An indium-on-zinc substitution in TiZnSiO₅ (No. 9) (substituted fraction x = 1/4) was studied in DFT (PBEsol), where its ΔE_sub equals 1.06 eV.